DFT results

Task: estimate the r2SCAN+rVV10 result for USbAs (P4/nmm, tetragonal).
Answer: shear modulus 51 GPa and Young's modulus 128 GPa

Task: estimate the DFT-r2SCAN result for ZrRhAs (F-43m).
Answer: volume 19 Å³/atom